Task: estimate the HSE06-D3(BJ)//r2SCAN+rVV10 result for the reaction PH3 → PH2* + H* on bare Si0.5Ge0.5(100), with buckled dimers (p(2×2)) (1.22 nm² cell) (remark: not checked against measurements; one random arrangement of the alloy).
Answer: reaction energy (from the separated reactants to the adsorbed products) -1.70 eV

Q: What does r2SCAN+rVV10//rev-vdW-DF2 give for surface-bound C₂H₂ on silicon-terminated tetragonal MoSi₂(112) (remark: the same calculation in rev-vdW-DF2 missed its lab check)?
A: The adsorption energy (negative if bound) is -2.58 eV and the formation energy (against CH4(g) and H2(g)) is 2.33 eV.

Q: What does transition-state theory on ωB97M(2)//PBE0-D3(BJ) give for the gas-phase reaction Sn(OMe)4 + H2O → Sn(OH)(OMe)3 + MeOH (remark: not checked against measurements; the saddle lies below the separated products; the reactants first form a complex; the barrier from the reactants' complex may be much higher)?
A: The log10 of the rate per molecule in s⁻¹ under 100 Pa of the co-reactant (200 °C) is 3.1, the log10 of the rate per molecule in s⁻¹ under 100 Pa of the co-reactant (300 °C) is 2.9 and the log10 of the rate per molecule in s⁻¹ under 100 Pa of the co-reactant (400 °C) is 2.9.

Task: estimate the r2SCAN meta-GGA result for an O atom (bonded to 4 In and 1 Ga; 3.06 Å from the defect) at interstitial H (charge -1; as H on metal; nearest metals Zn at 1.6 Å, In at 2.1 Å, Ga at 2.7 Å, In at 2.8 Å and In at 3.3 Å) in a-In–Ga–Zn–O with cation ratio In:Ga:Zn = 2:2:1 (remark: not checked against measurements; a learned potential made the glass; usually not the lowest form at this charge; includes a lasting rearrangement of the glass; without the cell's charged background, about 0.2 eV higher per unit of positive charge; with the core hole its sign may differ).
Answer: initial-state O 1s binding-energy shift (relative to its element's mean in the defect-free film) 0.04 eV and initial-state O 1s binding-energy shift (relative to the same atom without the defect) -0.16 eV

Q: What does scalar-relativistic r2SCAN give for an isolated pair of neutral In and Au atoms (lowest electronic state found, classical scattering by the repulsive part of the potential, by centre-of-mass energy) (remark: not checked against measurements)?
A: The momentum-transfer cross section (at 100 eV) is 5.75 Å², the momentum-transfer cross section (at 300 eV) is 3.78 Å², the momentum-transfer cross section (at 1000 eV) is 2.17 Å² and the momentum-transfer cross section (at 3000 eV) is 1.22 Å².

Task: estimate the HSE06 on r2SCAN geometries result for an O atom (bonded to 1 Ga and 2 Zn at 1.80 to 1.94 Å) (the higher in coupling of 2 such) in amorphous Ga-Zn-O with Ga:Zn = 1:2 (defect-free, melt-quenched sample 2) (remark: such values missed their lab check; a learned potential made the glass).
Answer: quadrupole coupling C_Q of ¹⁷O 5.44 MHz

Task: estimate the r2SCAN ΔSCF on r2SCAN+rVV10 geometries result for a C atom (bonded to H, N and C; one of 2 alike) of intact adsorbed pyridine on hydroxylated monoclinic HfO2(-111), with 2.3 terminal OH and 2.3 bridging OH per nm² (coverage 0.76 per nm²) (remark: its lab check passed, but had no case like this).
Answer: core-level C 1s binding energy (from the vacuum level of the adsorbate-free surface, calibrated to one measured line) 291.36 eV

Task: estimate the RPBE//rev-vdW-DF2 result for MoOCl₄* + B* → MoOCl₃* + BCl* on Mo(110) (remark: this method puts whole depositions too far uphill).
Answer: reaction energy (each species adsorbed separately) -0.45 eV

Task: estimate the r2SCAN ΔSCF on r2SCAN+rVV10 geometries result for an O atom (in C2HF3O2; bonded to H and C) of reacted CF3COOH (inserted into a surface Si-Si bond) on Si(100)-(2×1), with one OH and one H on each dimer, and every OH on the same side of the row (coverage 0.85 per nm²) (remark: other products may be lower).
Answer: core-level O 1s binding energy (from the vacuum level of the adsorbate-free surface, calibrated to one measured line) 537.73 eV

Q: What does r2SCAN+rVV10 give for vacancy-compensated P21/c HfO₂ with 6.25 cation% Y and 1.56% of the O sites empty (dopants filling adjacent cation layers in sequence, layer normal along c of the polar phase) (relaxed lattice, Hf₃₀Y₂O₆₃ simulation cell)?
A: The density is 9.790 g/cm³ and the effective polar phonon frequency is 342 cm-1.

Q: What does r2SCAN meta-GGA give for Al₂O₃ (R3̄c, no. 167) (corundum lattice, sheared along [011̄1̄] on the (011̄2) plane, remaining stresses kept at zero)?
A: The distance between the Al-O neighbours that the load stretches most (at 0% shear strain) is 1.855 Å, the distance between the Al-O neighbours that the load stretches most (at 1.4% shear strain) is 1.862 Å, the distance between the Al-O neighbours that the load stretches most (at 3.5% shear strain) is 1.870 Å, the distance between the Al-O neighbours that the load stretches most (at 7% shear strain) is 1.886 Å, the distance between the Al-O neighbours that the load stretches most (at 10.5% shear strain) is 1.902 Å and the distance between the Al-O neighbours that the load stretches most (at 14% shear strain) is 1.918 Å.

Task: estimate the scalar-relativistic r2SCAN result for the isolated neutral Ca–Ag diatomic system (lowest potential curve found, separated-atom asymptote set to zero) (remark: not checked against measurements).
Answer: interaction energy (1.2 Å apart) 53.36 eV, interaction energy (1.3 Å apart) 35.01 eV, interaction energy (1.4 Å apart) 22.95 eV, interaction energy (1.5 Å apart) 15.04 eV, interaction energy (1.6 Å apart) 9.685 eV and interaction energy (1.8 Å apart) 3.705 eV